gaseous RuO(OH)2⁺, doublet, cation of: dihydroxooxoruthenium / ωB97X-D3(BJ) / Hirshfeld charge on Ru 1.03 e / q_Hirshfeld(terminal O on central Ru) -0.08 e / charge on each hydroxyl ligand (Hirshfeld) 0.02 e / Hirshfeld spin population on the Ru atom 0.70 / spin population (Hirshfeld) of the terminal oxygen attached to the central ruthenium 0.01 / Hirshfeld spin population per hydroxo ligand 0.15
gaseous RuClBr⁻, quartet, anion of: bromochlororuthenium / ωB97X-D3(BJ) / Hirshfeld charge on Ru -0.06 e / Hirshfeld charge on Cl -0.47 e / Hirshfeld charge on Br -0.47 e / Hirshfeld spin population on the Ru atom 2.75 / Hirshfeld spin population on the Cl atom 0.13 / Hirshfeld spin population on the Br atom 0.13
gaseous RuF2(CO)⁻, doublet, anion of: carbonyldifluororuthenium / ωB97X-D3(BJ) / Hirshfeld charge on Ru 0.19 e / Hirshfeld partial charge on each fluorine atom -0.43 e / Hirshfeld partial charge on the carbonyl (CO) ligand -0.33 e / Hirshfeld spin population on the Ru atom 0.96 / integrated spin density on each F atom (Hirshfeld partitioning) 0.06 / Hirshfeld fragment spin population ρ_spin of the carbonyl ligand -0.07
gaseous RuH2(CO)3, name: tricarbonyldihydridoruthenium / ωB97X-D3(BJ) / Hirshfeld charge on Ru 0.23 e / min. signed Hirshfeld charge on one H atom -0.11 e / most positive stockholder (Hirshfeld) charge of any H atom -0.04 e / lowest CO ligand charge (Hirshfeld) -0.05 e / most positive stockholder (Hirshfeld) charge on a single carbon monoxide ligand -0.01 e